Bi2Cl8Hg3S2 (C2/m), +1.6% biaxial strain in the (100) plane by rev-vdW-DF2 → strain-induced change in total energy 1.565 meV atom⁻¹, average in-plane stress (tensile positive) 0.700 GPa
C4H10N2O4 (Pccn), +2% biaxial strain in the (010) plane by r2SCAN+D3(BJ) → strain-induced change in total energy 0.569 meV atom⁻¹, average in-plane stress (tensile positive) 0.548 GPa
BrCs2F6Fe (I4/mmm), +2.4% uniaxial strain along [110], other dimensions held by MACE-MPA-0 (machine-learned potential) → strain-induced change in total energy 1.159 meV atom⁻¹, σ_uniaxial (tensile > 0) 0.707 GPa
CoPt4 (I4/mmm), +1.6% biaxial strain in the (001) plane, other dimensions held by EAM (force field) → strain-induced change in total energy 12.92 meV atom⁻¹, average in-plane stress (tensile positive) 8.738 GPa
Ru2V3 (P4/mmm), +1% biaxial strain in the (110) plane by SevenNet-0 (machine-learned potential) → strain-induced change in total energy 2.387 meV atom⁻¹, average in-plane stress (tensile positive) 2.798 GPa
Co2Ni2SnU (Imm2), +3.6% biaxial strain in the (100) plane, other dimensions held by PET-OMat-S (machine-learned potential) → strain-induced change in total energy 36.74 meV atom⁻¹, average in-plane stress (tensile positive) 10.49 GPa
Hf2NbO8Ti (Cm), -2.4% uniaxial strain along [001] by SevenNet-l3i5 (machine-learned potential) → strain-induced change in total energy 4.865 meV atom⁻¹, σ_uniaxial (tensile > 0) -4.798 GPa
Cd5S3Se3Zn (P3m1), -2.25% biaxial strain in the (10-10) plane by Stillinger-Weber (force field) → strain-induced change in total energy 10.18 meV atom⁻¹, average in-plane stress (tensile positive) -2.904 GPa
GaS2Se4Y3 (P1), +2.4% biaxial strain in the (001) plane by PET-OMat-S (machine-learned potential) → strain-induced change in total energy 7.875 meV atom⁻¹, average in-plane stress (tensile positive) 2.022 GPa
ZnSnSb2 (I-42d), +2.4% uniaxial strain along [110] by PET-MAD-S 1.6 (machine-learned potential) → strain-induced change in total energy 3.211 meV atom⁻¹, σ_uniaxial (tensile > 0) 1.426 GPa
Cl2HgSSb2Se (Cm), +2% biaxial strain in the (100) plane by GGA-PBEsol → strain-induced change in total energy 1.902 meV atom⁻¹, average in-plane stress (tensile positive) 0.696 GPa
BaCrO6SnSr (F-43m), +1.5% biaxial strain in the (001) plane by MACE-MPA-0 (machine-learned potential) → strain-induced change in total energy 1.623 meV atom⁻¹, average in-plane stress (tensile positive) 1.975 GPa